DFT results

With DFT-LDA, we obtain for the (0001) surface plane of Zn2Al3 [P-3m1] (11.5 Å thick) a near-Fermi-level density of states (DOS, window half-width ≈ 0.2 eV) of 0.457 states/eV per atom.

With DFT (PBEsol), we obtain for a (100) film of V4Rh5 (about 8 Å thick ({110} on the underlying cubic axes), with Ru for the outermost Rh) a near-Fermi-level density of states (DOS, window half-width ≈ 0.2 eV) of 1.027 states/eV per atom.

With r2SCAN+D3(BJ), we obtain for a sheet of NbMo2Se6 [Cm] (1 layer) a near-Fermi-level density of states (DOS, window half-width ≈ 0.2 eV) of 0.468 states/eV per atom.

With DFT (r2SCAN), we obtain for the (001) surface plane of BaAuGe2 [Cmcm] (8.9 Å thick) (remark: doubtful) a near-Fermi-level density of states (DOS, window half-width ≈ 0.2 eV) of 0.493 states/eV per atom.

With DFT-LDA, we obtain for the (101) surface of CaAu4Ag2 [I4/mmm] (8.5 Å film) a near-Fermi-level density of states (DOS, window half-width ≈ 0.2 eV) of 0.303 states/eV per atom.

With BEEF-vdW, we obtain for the (100) surface plane of BaMgAu2Ga [I-4m2] (8.9 Å thick) (remark: doubtful) a near-Fermi-level density of states (DOS, window half-width ≈ 0.2 eV) of 0.502 states/eV per atom.

With DFT (r2SCAN), we obtain for the (100) surface plane of BaPd2Sb2 [P4/nmm] (9.4 Å thick) a near-Fermi-level density of states (DOS, window half-width ≈ 0.2 eV) of 0.505 states/eV per atom.

With DFT (r2SCAN), we obtain for a (10-10)-oriented slab of Sr2CaAg6 (~7 Å thick ({11-20} of the parent hexagonal lattice), outermost Ag replaced by Cd) (remark: doubtful) a near-Fermi-level density of states (DOS, window half-width ≈ 0.2 eV) of 0.720 states/eV per atom.

Calculations on AsTe2 [P-3m1] with HLE17 yield a near-Fermi-level density of states (DOS, window half-width ≈ 0.2 eV) of 0.725 states/eV per atom.

With DFT (r2SCAN), we obtain for the (100) surface of HfPt2Si2 [I4/mmm] (5.9 Å film) a near-Fermi-level density of states (DOS, window half-width ≈ 0.2 eV) of 0.592 states/eV per atom.

With HSE12s, we obtain for the (110) surface plane of Fe5Pt4Pd [P2/m] (9.2 Å thick) a near-Fermi-level density of states (DOS, window half-width ≈ 0.2 eV) of 0.286 states/eV per atom, a spin polarization around the Fermi energy of -32.69 % and a maximum atom-resolved spin moment of 3.628 μB.

With HSE06+D3(BJ), we obtain for a two-dimensional crystal of CuAs2Se [P3m1] (thickness of 2 layers) a near-Fermi-level density of states (DOS, window half-width ≈ 0.2 eV) of 0.305 states/eV per atom.

Calculations on the (010) surface plane of V5Cu [Cmmm] (18.0 Å thick) with hybrid DFT (HSE06) yield a near-Fermi-level density of states (DOS, window half-width ≈ 0.2 eV) of 0.968 states/eV per atom.

Calculations on the (001) surface plane of Ir3Co4 [I4/mmm] (12.2 Å thick) with DFT (PBEsol) yield a near-Fermi-level density of states (DOS, window half-width ≈ 0.2 eV) of 1.503 states/eV per atom, a spin polarization around the Fermi energy of -11.85 % and a maximum atom-resolved spin moment of 1.526 μB.

Calculations on Y3IrAu2In3 [P-62m] with v2-sregTM yield a near-Fermi-level density of states (DOS, window half-width ≈ 0.2 eV) of 0.697 states/eV per atom.

Calculations on the (110) surface plane of Mn2AgAl3 [P4/mmm] (7.8 Å thick) with hybrid DFT (HSE06) (remark: doubtful) yield a near-Fermi-level density of states (DOS, window half-width ≈ 0.2 eV) of 0.340 states/eV per atom.